DFT results

crystal; symmetry; system; theory; remark; result
α-cristobalite SiO₂(101) slab with single (Q3) silanols at a coverage of 4.9 nm⁻²; -; "surface O atom (bonded to H and Si, and to B of the adsorbate; donating an H bond to O; 0.1 Å below the adsorbate-free surface's top heavy atom) beside intact adsorbed BI3, surface coverage 0.61 nm⁻²"; r²SCAN on r²SCAN+rVV10 geometries; -; "ground-state q_Bader(O) -1.59 e; Bader charge on O in the core-hole state, including the charge of the hole -0.99 e"
HfO2; Pca21; Al on Hf's site next to Ti on Hf's site, charge 0, spin 1/2, about C1 symmetry, nucleus: Al with 6 O at 1.88 to 2.03 Å, part of the defect, 1.88 Å from the atom with the most spin; DD-PBE0 on HSE06 geometries; "a lower, rearranged state exists; the electron may be partly the host's own"; "²⁷Al CQ -5.50 MHz; net unpaired spin inside the atomic Voronoi polyhedron -0.009 electrons"
amorphous Ga-Zn-O with Ga:Zn = 1:1; -; "O atom (bonded to 2 Ga and 1 Zn; 3.35 Å from the defect) at interstitial H (charge +1; as a hydroxyl; nearest metals Ga at 2.4 Å, Zn at 2.5 Å, Ga at 2.6 Å, Zn at 3.1 Å and Zn at 3.1 Å)"; DFT-r2SCAN; "such values missed their lab check; a learned potential made the glass; includes a lasting rearrangement of the glass"; "C_Q(¹⁷O) 4.80 MHz; quadrupole asymmetry parameter η 0.32"
cyclo[C(O)CCHCHCHCH]* → cyclo[C(O)CCCHCHCH]* + H* on Ir(100); -; -; harmonic transition-state theory on rev-vdW-DF2; this method missed its lab check on barriers; "log10(kf/s⁻¹) at 200 °C 8.8; log10(kf/s⁻¹) at 300 °C 9.7; log10(kf/s⁻¹) at 400 °C 10.3; log10 of the reverse rate coefficient in s⁻¹ per surface site at 300 °C, for unit coverages of the reacting species 7.4"
alpha-Al2O3; R-3c; Hf on Al's site next to a vacancy of O, charge -1, spin 1, about C1 symmetry, nucleus: Al with 5 O at 1.88 to 2.02 Å, 3.02 Å from the atom with the most spin; DD-PBE0 on HSE06 geometries; the ground state is unsure; "²⁷Al CQ -5.66 MHz; net unpaired spin inside the atomic Voronoi polyhedron 0.093 electrons"
Ta(CH₃O)₄(NH₂)_ads → Ta(CH₃OH)(CH₃O)₃(NH)_ads on TaN(101̄1) (ε phase, N surface termination); -; -; optB88-vdW//rev-vdW-DF2; "the same calculation in rev-vdW-DF2 missed its lab check; a bond is so stretched that an adsorbate may be little more than its pieces"; activation energy from the adsorbed reactant 1.29 eV
the reaction Ni(CH2CHCH2)(Cp)* → Ni(Cp)* + CH2CHCH2* on Al/Ni-terminated NiAl(110) precovered with 12.8 Al per nm²; -; 0.94 nm² cell; r²SCAN+rVV10//rev-vdW-DF2; "the same calculation in rev-vdW-DF2 missed its lab check on clean surfaces' barriers; the surface itself rearranges; the barrier may be far too high, as the path may not begin at the reactant's lowest pose"; activation energy from the adsorbed reactant 1.75 eV
HfZrO4; Pc; C on O's site next to Sc on Hf's site, polar orthorhombic phase, Hf and Zr in alternate (001) planes, charge +1, at a 3-fold site of O, C1 symmetry, local vibrational mode: the only one, mainly a stretch of O-C; HSE06 at r²SCAN's lattice; "its lab check passed, but had no case like this; the structure may be metastable in r2SCAN; the ground state's spin is unsure"; harmonic wavenumber for a supercell of 96 lattice sites with single-k-point sampling 1007 cm-1
BN; F4̄3m, #216; pair made of nitrogen-site oxygen and nitrogen-site carbon, charge +1, spin 1/2, about C1 symmetry, nucleus: B with 3 N at 1.56 to 1.59 Å and 1 C at 1.57 Å, 1.57 Å from the atom with the most spin; PBEsol on HSE06 geometries; -; "¹¹B isotropic HFCC -6.44 MHz; b(¹¹B) (A∥ = a + 2b) 1.40 MHz; CQ(¹¹B) -1.28 MHz; net unpaired spin inside the atomic Voronoi polyhedron 0.006 electrons"
bare (0001) surface of β-Si₃N₄; -; "reaction SiCl3* → SiCl2* + Cl* (further dissociation; following Si2Cl6 → SiCl3* + SiCl3*; the grafted Si is bonded to one N of the surface; SiCl3 = trichlorosilyl), lateral cell area of 1.50 nm²"; rev-vdW-DF2//r²SCAN+rVV10; "not checked against measurements; the starting surface has a lower form"; reaction barrier 0.53 eV
O on C's site with added H near the interface of nitrided SiO2 on the polar faces of 4H-SiC; -; 0.9 Å into 4H-SiC from interface 1, Si face (0001) of 4H-SiC against nitrided SiO₂; HISS; "one site in one model; the same calculation in HSE06 missed its lab check"; "thermodynamic charge-state transition energy (+3/+1) measured from the valence band top of 4H-SiC 0.99 eV; thermodynamic charge-state transition energy (+1/-1) measured from the valence band top of 4H-SiC 3.14 eV"
amorphous In-Zn oxide (In:Zn = 5:1); -; "Zn atom (bonded to 4 O; 2.46 Å from the defect) at interstitial H (charge +1; as a hydroxyl; nearest metals Zn at 2.5 Å, Zn at 2.5 Å, In at 2.7 Å, In at 2.7 Å and In at 2.8 Å)"; DFT-r2SCAN; "not checked against measurements; a learned potential made the glass; without the cell's charged background, about 0.2 eV higher per unit of positive charge; with the core hole its sign may differ"; "initial-state Zn 1s binding energy relative to the average for zinc in the defect-free film 0.18 eV; initial-state Zn 1s core-level binding energy shift relative to the same atom in the defect-free structure 0.11 eV"
amorphous Ga-Zn-O with Ga:Zn = 1:5; -; O atom (neighbours Ga at 1.83 Å (which has 4 O), Zn at 1.92 Å (4 O), Zn at 2.01 Å (4 O)), melt-quench model no. 5, without defects, 1 eV smearing, energy calibration from the experimental ZnO peak position; r²SCAN with a full core hole; "not checked against measurements; a learned potential made the glass"; "peak absorption cross section at the oxygen K edge (1st peak out of 2) 1.22 Mb; σ_peak (O K-edge, 2nd of 2 peaks) 0.45 Mb"
Si-terminated HfSi(210) slab (bulk axes b < c < a) with adsorbed cyclic CH(SiI)CHCHCHCH; -; -; rev-vdW-DF2; some starts fell apart, so it may be short-lived; maximum C–C bond distance in the adsorbate 1.49 angstrom
monoclinic O₂Zr; -; pair made of zirconium-site silicon and zirconium-site germanium, charge +1, spin 1/2, about C1 symmetry, nucleus: Ge with 5 O at 1.80 to 1.93 Å, part of the defect, 4.77 Å from the atom with the most spin; DD-PBE0 on HSE06 geometries; the isotropic part lacks core polarization; "isotropic ⁷³Ge hyperfine constant 0.11 MHz; b(⁷³Ge) (hyperfine tensor with A∥ = a + 2b) -0.04 MHz"
amorphous In-Ga-O with In:Ga = 1:2; -; "In atom (bonded to 6 O; 3.75 Å from the defect) at an O vacancy (charge +2; the missing O was bonded to 2 In and 1 Ga; nearest metals Ga at 2.2 Å, In at 2.5 Å, Ga at 2.5 Å, In at 2.9 Å and In at 3.5 Å)"; DFT-r2SCAN; "such values missed their lab check, which had only other elements; a learned potential made the glass"; "C_Q(¹¹⁵In) 188 MHz; quadrupole asymmetry parameter η 0.28"
the reaction CHCCH2O* → CHCCHO* + H* on Co(0001); -; -; r²SCAN+rVV10//rev-vdW-DF2; not checked against measurements; energy change of the surface reaction, each species adsorbed on its own 0.06 eV
lone tin adatom on suspended monolayer 1H-WS₂ with one W vacancy and its entire first S coordination shell of six atoms also vacant; -; -; rev-vdW-DF2 on r²SCAN+rVV10 geometries; "the same calculation in r2SCAN+rVV10 missed its lab check; the empty opening is metastable"; "depth of the deepest binding site below the free-atom energy (positive if bound) 7.63 eV; most favorable site energy, adatom on the perfect sheet as reference -6.59 eV"
wurtzite AlN; P6₃mc, #186; pair made of nitrogen-site sulfur and aluminum-site gallium, charge-state-specific ground-state geometry; DFT-HSE06; not checked against measurements; "ε(-/0) − Ev 5.27 eV; ∂(ε(0/-1) − E_VBM)/∂P 22 meV/GPa; shift per unit pressure of the (0/-1) trap depth measured from the conduction band edge, EC − ET 22 meV/GPa"
layered hexagonal (held flat) AlN with Mg on 16.7% of the cation sites and Hf on 16.7% of the cation sites; -; clamped to the wurtzite phase's (0001) plane at -1% biaxial strain, one quasi-random Al32Mg8Hf8N48 cell; r²SCAN+rVV10; -; "ECN(N) 3.4; average bond distance of N to its bonded neighbors 1.869 angstrom"
bare (111)-oriented aluminum surface; -; ordered monolayer of the alcohol C12H26O (R-OH → RO* + ½ H2, R = dodecyl), Γ = 3.63 molecules nm⁻², 1/cell; rev-vdW-DF2; -; "number of gauche dihedrals in the tail chains 0 per cell; average number of bonds to the surface 2 per molecule; mean O_ads–Al_surf bond length 1.95 angstrom"
additional N atom in a-Ta₅₀Si₂₀N₃₀; -; not ZPE-corrected, mean across cells; PBEsol on rescaled r²SCAN geometries; "not checked against measurements; exchange with the host's own atoms wasn't searched, and may be easier; for H in metallic glasses such barriers are mostly above the measured ones; a learned potential made the glass"; activation energy Qp for permeation from gaseous N₂ on a per-atom basis 0.63 eV
reduced-density amorphous InGaZnO₄ (ρ = 5.53 g cm⁻³); -; "O atom (neighbours Zn at 1.94 Å (which has 4 O), Zn at 2.13 Å (4 O), In at 2.14 Å (6 O), In at 2.22 Å (3 O); 2.91 Å from the defect) at an O vacancy with one H 2.6 Å away (charge -1; as H on metal; the missing O was bonded to 2 In and 1 Zn; the metals nearest to the vacant site are In at 1.5 Å, In at 1.9 Å, Zn at 3.3 Å, Zn at 3.4 Å and Zn at 3.5 Å)"; LAK ΔSCF on r²SCAN geometries; "not checked against measurements; a learned potential made the glass; the structure isn't a minimum in HSE06; metals trap two of the electrons, and in HSE06 such forms are almost never as stable as charge +1; without the cell's charged background, about 0.2 eV higher per unit of positive charge"; O 1s core-level binding energy shift relative to the O average in the defect-free film -0.06 eV
the reaction Ti(CH3)2* → Ti(CH3)* + CH3* on Si/Ti-terminated Ti5Si3(0001); -; -; optB88-vdW//rev-vdW-DF2; "this method puts whole depositions too far uphill; the program warned about an electronic state"; energy change of the surface reaction, each species adsorbed on its own -0.53 eV